Calculated properties

crystal	space group	functional	result
hexagonal GaNiPu	P6̄2m	r2SCAN	electric field gradient (EFG) Vzz at gallium nuclei -4.61 ×10²¹ V/m²; asymmetry parameter η of the Ga EFG tensor 0.44; abs(CQ) for Ga 19.1 MHz; frequency of the uppermost Ga NQR line 9.84 MHz
orthorhombic IrRh₂Fe₂Y₂B₄	Fmmm	r2SCAN	electric field gradient (EFG) Vzz at boron nuclei 0.94 ×10²¹ V/m²; asymmetry parameter η of the B EFG tensor 0.60; abs(CQ) for B 0.926 MHz; frequency of the uppermost B NQR line 0.490 MHz
monoclinic Au₃Mg₉Y	C2/m	r2SCAN	electric field gradient (EFG) Vzz at yttrium nuclei -2.40 ×10²¹ V/m²; asymmetry parameter η of the Y EFG tensor 0.19
Sr2CuMnO3S	P4/nmm	r2SCAN	electric field gradient (EFG) Vzz at copper nuclei -0.04 ×10²¹ V/m²; asymmetry parameter η of the Cu EFG tensor 0.00; abs(CQ) for Cu 0.235 MHz; frequency of the uppermost Cu NQR line 0.117 MHz; electric field gradient (EFG) Vzz at manganese nuclei -3.11 ×10²¹ V/m²; asymmetry parameter η of the Mn EFG tensor 0.00
rhombohedral Al₃CrLa₂	R3̄m	r2SCAN	electric field gradient (EFG) Vzz at lanthanum nuclei 12.7 ×10²¹ V/m²; asymmetry parameter η of the La EFG tensor 0.00; abs(CQ) for La 63.3 MHz; frequency of the uppermost La NQR line 13.6 MHz; electric field gradient (EFG) Vzz at chromium nuclei 0.69 ×10²¹ V/m²; asymmetry parameter η of the Cr EFG tensor 0.00
monoclinic Ca₂TeO₅	C2/c	r2SCAN	electric field gradient (EFG) Vzz at calcium nuclei 2.77 ×10²¹ V/m²; asymmetry parameter η of the Ca EFG tensor 0.51; abs(CQ) for Ca 2.73 MHz; frequency of the uppermost Ca NQR line 0.570 MHz; electric field gradient (EFG) Vzz at tellurium nuclei 23.3 ×10²¹ V/m²; asymmetry parameter η of the Te EFG tensor 0.51
orthorhombic Sn₃Zn₂La₂	Cmcm	r2SCAN	electric field gradient (EFG) Vzz at zinc nuclei -2.82 ×10²¹ V/m²; asymmetry parameter η of the Zn EFG tensor 0.61; abs(CQ) for Zn 8.31 MHz; frequency of the uppermost Zn NQR line 2.34 MHz
orthorhombic PtNiMg₄La₂	Amm2	r2SCAN	electric field gradient (EFG) Vzz at nickel nuclei 5.87 ×10²¹ V/m²; asymmetry parameter η of the Ni EFG tensor 0.45; abs(CQ) for Ni 23.0 MHz; frequency of the uppermost Ni NQR line 11.9 MHz